Simulation summary

In-Ga-O in the amorphous phase (In:Ga at. ratio 3:1), O vacancy holding one H (charge 0; as H on metal; the missing O was bonded to 2 In and 2 Ga; nearest metals Ga at 2.0 Å, In at 2.3 Å, Ga at 2.4 Å, In at 2.4 Å and Ga at 3.4 Å) by LAK on r2SCAN geometries (remark: not checked against measurements; a learned potential made the glass; it may ionize in a larger cell; this form is never the stable one in HSE06) => standard deviation of the complete electron paramagnetic resonance line shape from hyperfine coupling to indium, gallium and hydrogen nuclei 418.5 mT, standard deviation of the full EPR spectrum due to In, Ga and H hyperfine splittings excluding the largest-contributing nucleus 128.0 mT, participation ratio P of the spin distribution (~180-atom cell, whole cell = 1) 0.036
aqueous [LaF4(OH)]²⁻, trigonal bipyramidal, singlet by B3LYP-D4/C-PCM with no outer waters => r(O–H) for the most positive H 0.968 Å, zero-point vibrational energy (ZPVE) 37.8 kJ mol⁻¹, ligancy of La 5
4H-silicon carbide, O-N pair (OC–NC), 4H polytype, charge +1, on the C site with 4 Si at 1.89 Å, atom: N with 3 Si at 1.81 to 1.82 Å, part of the defect by PBEsol ΔSCF on r2SCAN geometries (remark: such values missed their lab check) => ΔE_B(N 1s) relative to N_C (q = +1) -1.19 eV
Si(100)-(2×1), with one F on each dimer atom, etch step F2(g) → F (on a further Si and a further Si) + F (on a further Si), with the surface's Si-Si parted (the first reaction of F2 near the Sn-Si back bond of (*Si)SnF3; once the site has reacted with 2 F2; Sn in place of the reacting Si atom), 1.18 nm² cell by rev-vdW-DF2//r2SCAN+rVV10 (remark: not checked against measurements) => adsorption energy E_ads before reaction (negative = exothermic) -0.11 eV, energy of the product state with respect to the non-interacting reactants -5.50 eV
a-SiO2 with a low mass density, one CH4 molecule, at the transition state in the bottleneck of one simulation cell, within a ring of 8 Si and 8 O, centered 2.62 Å from the nearest atom of the unperturbed glass, shortest contact H···O 2.31 Å by r2SCAN+rVV10 (remark: the glass is a bond-switching model) => net AIM charge on the molecule 0.01 e, largest bond distance within the molecule 1.092 Å, largest single-atom displacement of the glass network 0.22 Å, glass-network distortion energy ΔE_dist 0.10 eV
a-InGaZnO4 (low density, 5.24 g/cc), In atom (bonded to 5 O; 3.26 Å from the defect) at interstitial H (charge -1; as a hydroxyl; nearest metals Ga at 2.5 Å, In at 2.6 Å, In at 2.9 Å, Ga at 2.9 Å and In at 3.0 Å) by HSE06 on r2SCAN geometries (remark: such values missed their lab check, which had only other elements; a learned potential made the glass; metals trap two of the electrons, and in HSE06 such forms are almost never as stable as charge +1; includes a lasting rearrangement of the glass) => ¹¹⁵In quadrupole coupling C_Q (eQV_zz/h) 149 MHz
bare ruthenium(0001), reaction Hf(NEtMe)4 → C12H31HfN4* + H* (by C-H scission; Hf(NEtMe)4 = tetrakis(ethylmethylamido)hafnium) at a full inhibitor layer of (dimethylamino)trimethylsilane (bound by SiMe3(NMe2) → SiC5H14N* + ½ H2; 1.9 per nm²), supercell area 1.57 nm², p_gas = 10 Pa by transition-state theory on rev-vdW-DF2//r2SCAN+rVV10 (remark: not checked against measurements; an unconfirmed saddle; assumes that the H is carried off; the inhibitors move aside, over an unknown barrier; with estimated vibrations) => log10 of the net turnover frequency in s⁻¹ at 150 °C, neglecting competing reactions -8.3, log10 of the net turnover frequency in s⁻¹ at 250 °C, neglecting competing reactions -8.0, log10 of the net turnover frequency in s⁻¹ at 350 °C, neglecting competing reactions -7.8
interstitial H in amorphous Ga2O3, 180-atom sample no. 2, Fermi level at the conduction band minimum, against ½H2 by HSE06 (relaxed in HSE06) (remark: a learned potential made the glass; not checked against measurements) => ΔE_f of the most stable configuration among the sites, q = +1 -0.01 eV, formation energy of the charge -1 defect at its most stable site, with only hydrides counted in the -1 state -0.27 eV
a-TiO2 (4.1 OH/nm²), HfI4 adsorbed, supercell area of 1.46 nm² by transition-state theory on ωB97M-V//r2SCAN+rVV10 (remark: not checked against measurements; one patch of a glass that a learned potential made) => Arrhenius activation energy of molecular desorption at 250 °C 2.32 eV, log10 k_des (k_des in s⁻¹) for desorption of the intact molecule at 150 °C -9.1, log10 k_des (k_des in s⁻¹) for desorption of the intact molecule at 250 °C -3.8, log10 k_des (k_des in s⁻¹) for desorption of the intact molecule at 350 °C -0.2, log10 k_des (k_des in s⁻¹) for desorption of the intact molecule at 450 °C 2.4
gaseous NbBr2, name: niobium dibromide by ωB97M-V without VV10//ωB97X-D3(BJ) (remark: not checked against measurements) => mean static electronic polarizability volume α′ 13.4 Å^3
orthorhombic yttrium rhodium germanide YRhGe [Pnma], cell setting with b < a < c by DFT (r2SCAN) => length of lattice vector a 6.933 Å, lattice parameter b 4.295 Å, c-axis lattice parameter 7.540 Å
tetragonal (P42/nmc) Hf0.5Zr0.5O2 with Se on 3.12% of the anion sites, fully relaxed, single Hf16Zr16O62Se2 SQS by DFT (PBEsol) (remark: the same calculation in r2SCAN+rVV10 missed its lab check; the tetragonal cell is distorted, and is tetragonal only on average; functionals disagree widely) => mean static dielectric constant at fixed strain 47.9, smallest principal component of the clamped static dielectric tensor 21.8, second-largest principal static permittivity at constant strain 37.1, ε_max^S (static, largest principal value) 84.8
the reaction Hf(NH2)* → Hf(NH)* + H* on Hf/N-terminated HfN(100) by RPBE//rev-vdW-DF2 (remark: this method puts whole depositions too far uphill; the program warned about an electronic state) => reaction energy E_rxn, non-interacting separate adsorbates -0.56 eV
hydroxylated α-Al2O3(0001) surface with 15.3 bridging OH groups per nm², C atom (in C10H14IrO4; bonded to 3 H and C; one of 4 alike) of the adsorbed product of the step O-H* + Ir(acac)3 → O-Ir(acac)2* + Hacac, surface concentration Γ = 0.73 nm⁻² by HSE06 ΔSCF on r2SCAN+rVV10 geometries (remark: its lab check passed, but had no case like this; the product may have lower forms) => carbon 1s ionisation energy referred to the adsorbate-free surface's vacuum level after calibration against a single measured line 289.40 eV
the reaction cyclo[C(CH2CH3)(O)CHCHCHCHCH]* + O* → cyclo[C(CH2CH3)(O)CCHCHCHCH]* + OH* on Mo(321) by rev-vdW-DF2 => C-H bond length in the transition state (breaking bond) 1.56 Å, H-O separation at the saddle point for the nascent bond 1.18 Å, ν_imag of the transition state (magnitude, slab frozen) 1365 cm-1, Q_ads^TS (Bader, net) -2.34 e, zero-point energy correction to the forward activation energy -0.12 eV
GeH4 on the bare MgO(100) surface, molecular adsorption, coverage 0.71 nm⁻² by ωB97M-V//r2SCAN+rVV10 (remark: not checked against measurements) => binding energy to the surface (negative if bound) -0.32 eV